Simulation summary

Fe₇Pd₂ (space group P-31m)
functional: LAK
mean density of states in a window of roughly ±0.2 eV centred on E_F: 0.435 states/eV per atom
near-E_F spin polarization: -47.87 %
maximum site-projected spin moment: 3.071 Bohr magnetons

CuSrPF (space group P4/nmm)
functional: HSE06 hybrid DFT
mean density of states in a window of roughly ±0.2 eV centred on E_F: 0.289 states/eV per atom
polycrystalline shear modulus in the Voigt-Reuss-Hill approximation: 36.87 GPa
E_VRH: 94.10 GPa
elastic constant C11: 136.0 GPa
elastic constant C12: 35.59 GPa
elastic constant C13: 51.28 GPa

CaLaPdCu (space group Amm2)
functional: HSE12s
mean density of states in a window of roughly ±0.2 eV centred on E_F: 0.585 states/eV per atom
Fermi velocity averaged over the Fermi surface: 4.228 10⁵ m/s

GaNiV (space group I4mm)
functional: DFT-LDA
mean density of states in a window of roughly ±0.2 eV centred on E_F: 0.700 states/eV per atom
Fermi velocity averaged over the Fermi surface: 2.805 10⁵ m/s

Pd₃Fe (space group I4/mmm)
functional: HISS
mean density of states in a window of roughly ±0.2 eV centred on E_F: 0.294 states/eV per atom
near-E_F spin polarization: -24.92 %
maximum site-projected spin moment: 3.826 Bohr magnetons
experimental value: Pd3Fe (Cu3Au type, Pm-3m): ordered moment = 2.73 μB (for Fe, 300 K, neutron diffraction and magnetization)

NbO (space group Pm-3m), pressurized to 10 GPa
functional: HSE03
mean density of states in a window of roughly ±0.2 eV centred on E_F: 0.275 states/eV per atom

Cu3AsS4 (space group P-43m), at 0.5 GPa
functional: PBEsol+D3(BJ)
mean density of states in a window of roughly ±0.2 eV centred on E_F: 0.265 states/eV per atom

Au3Cu2 (space group Immm)
functional: LDA (VWN)
mean density of states in a window of roughly ±0.2 eV centred on E_F: 0.277 states/eV per atom

PbAuNi₂ (space group Fm-3m)
functional: GGA-PBEsol
mean density of states in a window of roughly ±0.2 eV centred on E_F: 0.623 states/eV per atom
Fermi velocity averaged over the Fermi surface: 5.656 10⁵ m/s
polycrystalline shear modulus in the Voigt-Reuss-Hill approximation: 31.78 GPa
E_VRH: 89.06 GPa
elastic constant C11: 165.9 GPa
elastic constant C12: 142.8 GPa

CuAuCa₄ (space group I422), (001) in-plane biaxial strain of -2%
functional: GGA-PBEsol
mean density of states in a window of roughly ±0.2 eV centred on E_F: 0.719 states/eV per atom
energy difference ΔE with respect to the unstrained lattice: 5.432 meV/atom
mean in-plane stress σ_∥ (positive = tensile): -1.585 GPa

Mo₄GeC₂Sb (space group P-6m2)
functional: optB88-vdW
mean density of states in a window of roughly ±0.2 eV centred on E_F: 0.590 states/eV per atom

Ga₂Y (space group Cmcm)
functional: DFT-LDA
mean density of states in a window of roughly ±0.2 eV centred on E_F: 0.457 states/eV per atom